Formula  Space group  Case  Method  Remark  Result
reaction Mo((CH3)3CN)2Cl2* + B* → Mo((CH3)3CN)2Cl* + BCl* on Mo(110) precovered with 24.0 B per nm²  -  slab area 1.75 × 10⁻¹⁴ cm² per cell  rev-vdW-DF2  the barrier may be far too high, as the path may not begin at the reactant's lowest pose; the search may have missed a lower arrangement of the layer  Mo-Cl separation at the saddle point for the dissociating bond 2.70 Å; Cl-B bond length in the transition state (forming bond) 2.27 Å; TS imaginary mode frequency with a frozen slab (absolute value) 163 cm-1; net atomic Bader charges summed over the adsorbate in the transition state 0.01 e; zero-point energy correction to the forward activation energy -0.13 eV
Ge  -  Bi on a lattice site next to C on a lattice site, at the measured lattice, charge 0, spin 1/2, about C3v symmetry, nucleus: C with 3 Ge at 2.03 to 2.04 Å and 1 Bi at 2.56 Å, part of the defect and with the most spin  DD-PBE0 on HSE06 geometries  -  ¹³C Fermi contact term a 141 MHz; b(¹³C) (where A∥ = a + 2b) 25.1 MHz; Voronoi spin population of the atom 0.289 electrons
bare Al(111) surface  -  band of the torsion of CH3 bonded to N (3 modes per cell) at the reacting site after the step Hf(NMe2)4 → Hf(NMe2)3* + NMe2*, computational cell 1.1 nm² in area  r2SCAN+rVV10  the product may have lower forms  proportion of the band due to the named motion 56 %
bare Ru(0001) surface  -  band of the antisymmetric C-H stretch of CH3 bonded to three Ru (one mode per cell) at the reacting site after the step AlMe2(OiPr) → AlMe(OiPr)* + Me*, computational cell 1.0 nm² in area  r2SCAN+rVV10  such values missed their lab check in r2SCAN+rVV10; the product may have lower forms  harmonic vibrational frequency 2871 cm-1; anharmonic wavenumber ν̃_anh (Morse approximation) 2729 cm-1; ω_harm (D in place of H) 2120 cm-1
Ta5N6  No. 193  Cr substitutional on Ta, most favorable crystallographically distinct site  RPBE on r2SCAN geometries  not checked against measurements  heat of solution of chromium (references: bulk Cr and bulk Ta) 0.61 eV
BaZrO3 (perovskite, 8 f.u.) with 1 Bi-for-Ba and 1 Na-for-Ba substitutions  -  Pm-symmetry configuration, lowest in energy of those found, stress σ = 0  r2SCAN+rVV10  not checked against measurements  average bond length at the Ba sites 2.919 Å; shortest Ba–ligand distance 2.707 Å; effective number of nearest neighbors around Ba 11.2; maximum displacement d_max of Ba from its ideal site 0.18 Å; average bond length at the Na sites 2.739 Å; shortest Na–ligand distance 2.552 Å
A-type La2O3  -  F substitutional on O next to a La vacancy, charge -3, spin 1/2, on the O site with 4 La at a mean 2.39 Å, about Cs symmetry, nucleus: La with 7 O at 2.37 to 2.80 Å, 3.86 Å from the atom with the most spin  HSE06  hardly checked against measurements for such a metal; the orbital term is left out, and may be large; the isotropic part lacks core polarization  ¹³⁹La isotropic hyperfine coupling constant -10.6 MHz; ¹³⁹La dipolar hyperfine term A_dip (A∥ = A_iso + 2A_dip) 4.09 MHz
RuSi  No. 221  under (112)[-1-11] shear, all other stress components relaxed  r2SCAN  past the first instability in r2SCAN  shear-induced dilatation at 17.5% shear strain 1.8 %; shear-induced dilatation at 21% shear strain 2.3 %; shear-induced dilatation at 24.5% shear strain 2.7 %; shear-induced dilatation at 28% shear strain 3.1 %
4H-SiC  -  Al substitutional on Si next to a Si antisite on the C site, 4H polytype, charge 0, spin 1/2, on the quasi-cubic site of C and the quasi-cubic site of Si, about C3v symmetry, nucleus: C with 3 Si at 1.85 to 1.87 Å and 1 Al at 1.93 Å, 3.14 Å from the atom with the most spin, mean of 3 alike  DD-PBE0 on HSE06 geometries  -  ¹³C Fermi contact term a 20.8 MHz; b(¹³C) (where A∥ = a + 2b) 6.08 MHz; Voronoi spin population of the atom 0.060 electrons
beta-Ga2O3  No. 12  C substitutional on O next to a C substitutional on O, charge +1, spin 1/2, on the O site with 3 Ga at a mean 1.91 Å and the O site with 3 Ga at a mean 1.91 Å, about Ci symmetry, nucleus: O with 3 Ga at 1.83 to 1.92 Å, 2.9 Å from the atom with the most spin, mean of 2 alike  HSE06  -  ¹⁷O A-tensor eigenvalue of smallest magnitude -4.77 MHz; ¹⁷O A-tensor eigenvalue of intermediate magnitude -4.92 MHz; ¹⁷O A-tensor eigenvalue of largest magnitude -11.4 MHz; core spin-polarisation contribution to A_iso(¹⁷O) 1.50 MHz
one Sr atom on free-standing monolayer InSe with one Se vacancy in the upper face  -  -  rev-vdW-DF2 on r2SCAN+rVV10 geometries  the same calculation in r2SCAN+rVV10 missed its lab check  ETS − E_free atom for penetration through the sheet -1.77 eV; relative energy of the pass-through transition state (zero: adatom on pristine sheet) -0.15 eV
quartz (SiO2)  No. 154  B substitutional on Si next to a Ga substitutional on Si, lowest-energy structure taken separately for each charge  HSE06  the pair may not be bound; not checked against measurements  rate of change of the formation energy with equibiaxial tensile strain in (001), charge -2, Fermi level at the top of the valence band 6 meV/%; dE_f/dε for uniaxial stress ∥ [100] (ε > 0 in tension, q = -2, EF = E_VBM, min. over orientations) -20 meV/%; formation energy change per unit tensile strain under [100] uniaxial stress, highest value over orientations, q = -2, EF at the valence band maximum 27 meV/%
one O atom on free-standing monolayer h-BN with a single B vacancy whose 3 rim atoms are replaced by O  -  at the maximum of the minimum-energy path through the sheet  HSE06-D3(BJ) on r2SCAN+rVV10 geometries  bonds of the sheet break open; changing places with one of the sheet's atoms may be far easier  calculated Γ-point energy gap Eg in a supercell with 71 sheet atoms 5.44 eV
bare (110) surface of InP  -  band of the antisymmetric Si-C stretch of CH3 bonded to Si (mixed with the rock of CH3 bonded to Si; one mode per cell) at the reacting site after the step SiMe3(NMe2) → SiMe3* + NMe2*, computational cell 1.5 nm² in area  PBEsol  not checked against measurements; the product may have lower forms  integrated IR absorption intensity per cell, polarised along the surface normal 0.4 km/mol
the reaction Zr(N(CH3)2)2(Cp)* → Zr(N(CH3)2)2* + (Cp)* on Al-terminated D023-ZrAl3(110)  -  -  optB88-vdW//rev-vdW-DF2  this method puts whole depositions too far uphill  surface reaction energy ΔE, each adsorbate in its own cell 0.90 eV
C  No. 227  O on a lattice site next to Sn on a lattice site, charge state -2, C1 symmetry, close to Cs  r2SCAN  -  oxygen–carbon bond distance in the defect center 1.259 Å; net integrated spin magnetization 0 μB
single niobium atom on the (100) face of tantalum  -  -  RPBE  the same calculation in r2SCAN+rVV10 missed its lab check on barriers  hopping diffusion barrier E_hop along the lowest-barrier direction 0.827 eV
bare AlN(10-10) surface  -  reaction GeH4(g) → GeH3* + H* (dissociative adsorption; GeH3 goes to the Al atom and H to the N atom) at two top atoms that face each other across a trough (bare Al and bare N), slab model with a 1.23 nm² lateral cell  r2SCAN+rVV10  -  Ge-Al internuclear distance across the new bond in the optimized product structure 2.55 Å; H-N internuclear distance across the new bond in the optimized product structure 1.02 Å
amorphous Al2O3 on amorphous InGaZn4O7  -  O vacancy with added H (charge +3; 2.6 Å into the amorphous Al2O3 from the interface; nearest its centre are H at 0.0 Å, O at 1.0 Å and O at 1.7 Å) in a stack  PBEsol on HSE06 geometries  atoms' shifts narrowly missed their lab check; one small model of the interface; includes a wider rearrangement of the stack; atoms move off their sites; the passivant doesn't stay bonded at the defect  defect-induced chemical shift of the oxygen 1s binding energy (initial state, one atom, higher-valued of 2 environments at 3.1 Å from the defect centre) 1.26 eV; defect-induced initial-state O 1s binding-energy shift for one atom 3.3 Å from the defect center (lower-valued of 2 site types at that distance) 0.70 eV; defect-induced chemical shift of the oxygen 1s binding energy (initial state, one atom, higher-valued of 2 environments at 3.3 Å from the defect centre) 1.01 eV
gaseous [MgBr2]2  -  name: magnesium dibromide dimer  G0W0@ωB97X-D3(BJ)//ωB97X-D3(BJ)  not checked against measurements  binding energy of occupied level 2 counted down from the HOMO, degenerate levels counted once 11.6 eV; binding energy of occupied level 3 counted down from the HOMO, degenerate levels counted once 12.2 eV; binding energy of occupied level 4 counted down from the HOMO, degenerate levels counted once 12.5 eV; binding energy of occupied level 5 counted down from the HOMO, degenerate levels counted once 13.0 eV; binding energy of occupied level 6 counted down from the HOMO, degenerate levels counted once 13.6 eV; binding energy of occupied level 7 counted down from the HOMO, degenerate levels counted once 14.2 eV
Hf diffusion along the coincidence interface of Cu(111) with bcc Ta(110)  -  14:10 surface cells in registry, relative rotation 10.2°, tantalum strained by 3.1% and -2.7%  r2SCAN  this method missed its lab check; an idealized interface  migration energy of the Hf–vacancy pair on Cu sites along [-101] 1.72 eV; migration energy of the Hf–vacancy pair on Cu sites along [1-21] 1.72 eV
initially clean amorphous Al2O3 after adsorption of 14.4 HCl/nm²  -  periodic surface cell, 1.11 nm² in area  rev-vdW-DF2//r2SCAN+rVV10  a rebuilt layer, which a real surface needn't reach; one patch of a glass that a learned potential made  ΔV_vac relative to the unmodified surface, referenced to the bulk-like potential in the slab interior 1.57 eV
amorphous In-Ga-Zn oxide (In:Ga:Zn = 10:1:1)  -  O atom (bonded to 3 In; 3.79 Å from the defect) at interstitial H (charge +1; as a hydroxyl; nearest metals In at 2.5 Å, In at 2.6 Å, In at 2.6 Å, In at 2.7 Å and In at 3.2 Å)  r2SCAN  not checked against measurements; a learned potential made the glass; without the cell's charged background, about 0.2 eV higher per unit of positive charge; with the core hole its sign may differ  O 1s BE shift (initial state only) vs. mean O BE of the defect-free film 0.04 eV; initial-state O 1s core-level binding energy shift relative to the same atom in the defect-free structure 0.08 eV
MgO  -  N substitutional on O next to a N substitutional on O, charge +2, spin 1, about D2h symmetry, nucleus: N with 1 N at 1.30 Å and 4 Mg at 2.03 to 2.32 Å, part of the defect and with the most spin, mean of 2 alike  r2SCAN on HSE06 geometries  in a test radical the isotropic part was over 25% off the all-electron value  ¹⁴N Fermi contact hyperfine constant 19.9 MHz; axial part b of the ¹⁴N hyperfine interaction (A∥ = a_iso + 2b) -11.6 MHz